Q: What does DFT (r2SCAN) give for orthorhombic CePtAl [Pnma]?
A: The density of states at the Fermi level with spin-orbit coupling is 1.09 per eV per atom.

Task: estimate the DFT (r2SCAN) result for tetragonal WFeRh₂ [I4/mmm].
Answer: density of states at the Fermi level with spin-orbit coupling 0.57 per eV per atom and cohesive energy including spin-orbit coupling 5.84 eV atom⁻¹